Calculated properties

Calculations on a surface O atom (bonded to Ti; accepting an H bond from N, accepting 2 H bonds from O; 0.2 Å below the adsorbate-free surface's top heavy atom) beside reacted trimethyl(pyrrolidino)silane (turned into C7H18NSi (with H from the slab, with no bond to the surface)) on hydroxylated anatase TiO$_2$(001) slab with 4.7 terminally bound OH per nm² of surface (coverage = 0.78/nm2) with PBEsol ΔSCF on r2SCAN+rVV10 geometries (remark: its lab check passed, but had no case like this; the real surface's full reconstruction is left out; other products may be lower) yield an O 1s binding energy (referenced to the vacuum level of the adsorbate-free surface, calibrated to one measured line) of 535.44 eV and a ΔBE(O 1s) vs. the substrate peak of -0.25 eV.
With DLPNO-CCSD(T)/CBS//B3LYP-D4 plus ωB97M-V/SMD solvation, we obtain for the aqueous cleavage of the Si-Si bond of SiH2(SiH3)-SiH3 (a cluster model of silicon) by OH⁻ (2 further explicit waters, etchant at 1 mol/L, associative path) (remark: this method missed its lab check) a Gibbs energy ΔG of the post-reactive complex relative to the reactants at infinite separation (25 °C) of -73.7 kJ/mol.
Calculations on antisite silicon on the hafnium sublattice next to interstitial hydrogen in zircon-type hafnium orthosilicate (charge +2, spin 1/2, about C1 symmetry, nucleus: Hf with 8 O at 2.05 to 2.56 Å, 2.15 Å from the atom with the most spin) with r2SCAN on HSE06 geometries yield a N↑ − N↓ in the atom's Voronoi cell of -0.011 electrons.
Calculations on the reaction W-O + H2O → W-OH + H-O of one molecule with one W-O bond in amorphous WO3 (at one 1.83 Å bond picked as typical, with the attacked W bonded to 6 O, and the leaving O to 2 W at an angle of 112° to the bond) with rev-vdW-DF2 on r2SCAN+rVV10 geometries (remark: barely checked against measurements; a learned potential made the glass; other bonds change too; its cells are open ones, with large voids; probably about 0.2 eV too low, to judge by coupled cluster on molecules; the search is unsure in glasses with a metal; includes the molecule's move from another atom, where it may react more easily; the attacked bond doesn't fully break) yield an E$_{TS}$ − E(lowest state of the molecule beside the bond) of 1.63 eV.
Calculations on H_i near the SiO$_2$/GaN(1$\bar{1}$00) interface (2.1 Å into the amorphous SiO2 from interface 1, bonded to 1 O at charge +1, bonded to 1 Ga at charge -1, Fermi level at the VBM of GaN, against H2 molecules) with HSE (remark: one site in one model; not checked against measurements) yield a formation energy of the defect with charge q = +1 of -2.39 eV.
With HSE, we obtain for Ge on Ga's site with added H near the interface of Si3N4 on the polar faces of GaN (interface 1 (Si$_3$N$_4$ on Ga-polar GaN(0001)), 3.2 Å into the GaN) (remark: one site in one model; the passivant doesn't stay bonded at the defect; not checked against measurements) an energy released on binding a free H atom when E$_F$ lies at the top of the GaN valence band of 3.17 eV and an E$_{bind}$(H) (isolated-atom reference, exothermic positive, E$_F$ at midgap of GaN) of 1.57 eV.
With HSE, we obtain for nitrogen incorporated on the oxygen sublattice next to a missing oxygen atom in ZrSiO$_4$ (zirconium orthosilicate) [I4$_1$/amd] (charge 0, spin 1/2, about Cs symmetry, nucleus: Si with 4 O at 1.63 to 1.65 Å, 5.54 Å from the atom with the most spin) (remark: this charge is never the stable one) a N↑ − N↓ in the atom's Voronoi cell of 0.003 electrons, a s-projected spin magnetization within the atom's PAW sphere of 0.001 electrons, a site-projected net spin of p character (PAW sphere) of 0.001 electrons and an atomic d spin population ρ$_d$ (PAW sphere) of 0.001 electrons.
With r2SCAN+rVV10, we obtain for the MoN(0001)/w-Al$_{0.86}$Sc$_{0.14}$N(0001)/MoN(0001) junction in short circuit with N termination of both electrodes (8 cation layers thick, ordered alloy with zigzag minority-cation chains, NiAs-type MoN strained to match the film, abrupt interfaces, single domain) (remark: this method missed its lab check; an electrode reconstructed; sensitive to spin; includes any change in the interface's bonding) a ferroelectric modulation of the electron barrier height (polarisation away from minus towards the electrode) of -0.73 eV and an effective screening length of the electrodes of -0.025 Å.
Calculations on an F atom (bonded to 2 Hf of the surface) of reacted MoF6 (split into F5MoO (with O from the slab, on Hf) and F (on Hf)) on hydroxyl-covered monoclinic HfO$_2$(001) with a bridging OH density of 7.6 × 10¹⁴ cm⁻² (coverage = 0.95/nm2) with r2SCAN on r2SCAN+rVV10 geometries (remark: other products may be lower) yield a ground-state q$_{Bader}$(F) of -0.74 e, a Bader charge on core-ionised F, counting the hole's positive charge of -0.01 e and a ΔN$_{Bader}$ of the adsorbate (core-hole state minus ground state, overestimates charge transfer) of 0.34.
With PBEsol on r2SCAN+rVV10 geometries, we obtain for a shorted metal-ferroelectric-metal structure of Pca2_1 Hf$_{0.5}$Zr$_{0.5}$O$_2$(111) with Ru(0001) as top and bottom electrodes (6 cation planes thick, ordered alloy, hcp Ru strained to fit the film, abrupt single-domain model, polarization counted from cubic fluorite, with Mo in place of all the outermost cations and 1 O added for each outermost cation at its top interface, at the bottom electrode) (remark: the same calculation in r2SCAN+rVV10 missed its lab check; rough, as the potential in the film isn't linear; includes any change in the interface's bonding) a ferroelectric modulation of the electron barrier height (polarisation away from minus towards the electrode) of -0.11 eV.
Calculations on an In atom (with a share of the trapped electrons; neighbours O at 2.14, 2.15, 2.24, 2.37 and 2.50 Å; nearest metal In at 2.77 Å; 2.98 Å from the defect) at interstitial H (charge -1; as a hydroxyl; nearest metals Ga at 2.4 Å, In at 2.7 Å, In at 2.8 Å, Ga at 2.8 Å and In at 3.0 Å) in In-Ga-O in the amorphous phase (In:Ga at. ratio 2:1) with r²SCAN (remark: not checked against measurements; a learned potential made the glass; it may ionize in a larger cell; metals trap two of the electrons, and in HSE06 such forms are almost never as stable as charge +1; without the cell's charged background, about 0.2 eV higher per unit of positive charge; with the core hole its sign may differ) yield an initial-state In 1s core-level binding energy shift relative to the In average in the defect-free film of 0.08 eV and an initial-state indium 1s core-electron binding energy minus that of the same atom without the defect of -0.14 eV.
Calculations on K migration by the vacancy mechanism in HfB2 [P6/mmm] (on Hf's site, paired with a vacancy of Hf, rich limits set by the pure elements or spontaneous vacancies, ignoring other compounds) with optB86b-vdW on r2SCAN geometries (remark: the same calculation in r2SCAN missed its lab check; may not be converged with the cell's size; diffusion in real samples may be far faster) yield an activation energy of diffusion with equilibrium vacancies, Hf-rich of 10.60 eV and an activation energy of diffusion with equilibrium vacancies, B-rich of 7.48 eV.